Computed values

| formula | symmetry | case | functional | remark | result |
|---|---|---|---|---|---|
| TiAl3 | I4/mmm | B trapped at a vacancy of Ti, B next to 5 Al and 3 Ti, host Al displaced off the lattice sites | RPBE on rescaled r2SCAN geometries | not checked against measurements; a site further from the vacancy may bind it more | E_b of interstitial B to the vacancy (no ZPE, E_b > 0 for attraction) 0.07 eV; vacancy trap binding energy for the boron interstitial (attraction positive, r2SCAN ZPVE included) 0.14 eV |
| TaC | Fm-3m | B trapped at a vacancy of C, B next to 6 Ta | DFT-r2SCAN | not checked against measurements | E_b of interstitial B to the vacancy (no ZPE, E_b > 0 for attraction) 4.57 eV; E_b of interstitial B to the vacancy (with ZPE, E_b > 0 for attraction) 4.57 eV |
| AlNi | Pm-3m | B at a vacancy trap on the Al sublattice, B next to 8 Ni and 6 Al | r2SCAN+rVV10 on rescaled r2SCAN geometries | not checked against measurements; the lone vacancy reconstructs, with one Ni atom moved from its own site to a site of Al | E_b of interstitial B to the vacancy (no ZPE, E_b > 0 for attraction) 3.00 eV; vacancy trap binding energy for the boron interstitial (attraction positive, r2SCAN ZPVE included) 3.09 eV |
| TiSi2 | Fddd | B trapped at a vacancy of Ti, B next to 4 Si and 2 Ti | RPBE on rescaled r2SCAN geometries | not checked against measurements | E_b of interstitial B to the vacancy (no ZPE, E_b > 0 for attraction) 0.29 eV; vacancy trap binding energy for the boron interstitial (attraction positive, r2SCAN ZPVE included) 0.29 eV |
| TiAl | P4/mmm | B trapped at a vacancy of Ti, B next to 4 Ti and 8 Al | r2SCAN+rVV10 on rescaled r2SCAN geometries | not checked against measurements; run without spin, though r2SCAN would give the crystal moments; it has a very soft mode at the vacancy, so its vibrations are rough | vacancy trap binding energy for the boron interstitial (attraction positive, r2SCAN ZPVE included) 0.41 eV |
| Al | Fm-3m | one boron atom captured by a single vacancy, B next to 5 Al | PBEsol on rescaled r2SCAN geometries | not checked against measurements | E_b of interstitial B to the vacancy (no ZPE, E_b > 0 for attraction) 0.09 eV; vacancy trap binding energy for the boron interstitial (attraction positive, r2SCAN ZPVE included) 0.10 eV |
| Ni3Al | Pm-3m | B trapped at a vacancy of Al, B next to 8 Ni | PBEsol on rescaled r2SCAN geometries | not checked against measurements; run without spin, though r2SCAN would give the crystal moments | E_b of interstitial B to the vacancy (no ZPE, E_b > 0 for attraction) 0.62 eV; vacancy trap binding energy for the boron interstitial (attraction positive, r2SCAN ZPVE included) 0.70 eV |
| TiSi | Pnma | B at a vacancy trap on the Si sublattice, B next to 2 Si and 7 Ti | RPBE on rescaled r2SCAN geometries | not checked against measurements | E_b of interstitial B to the vacancy (no ZPE, E_b > 0 for attraction) 3.34 eV; vacancy trap binding energy for the boron interstitial (attraction positive, r2SCAN ZPVE included) 3.38 eV |
| AlTi2C | P63/mmc | B at a vacancy trap on the Ti sublattice, B next to 3 C | DFT-r2SCAN | not checked against measurements; the lone vacancy reconstructs, with one Al atom moved from its own site to a site of Ti | E_b of interstitial B to the vacancy (no ZPE, E_b > 0 for attraction) 0.76 eV; E_b of interstitial B to the vacancy (with ZPE, E_b > 0 for attraction) 0.72 eV |
| RhSi | Pnma | B at a vacancy trap on the Rh sublattice, B next to 3 Si and 2 Rh | RPBE on rescaled r2SCAN geometries | not checked against measurements | E_b of interstitial B to the vacancy (no ZPE, E_b > 0 for attraction) 0.53 eV; vacancy trap binding energy for the boron interstitial (attraction positive, r2SCAN ZPVE included) 0.53 eV |